Compound	Space group	Case	Functional	Remark	Highest optical phonon frequency at Γ [cm-1]
Mg2ScSn	P4/mmm	-	r2SCAN	without LO-TO splitting	274
Mg3Hg3Se5Te	P3m1	-	PBEsol	without LO-TO splitting	294
Hf2TiS2Se4	P3m1	ε_biax = -3% in the (0001) plane	r2SCAN+D3(BJ)	without LO-TO splitting	345
AgAsO3	C2/m	-	PBEsol	without LO-TO splitting	706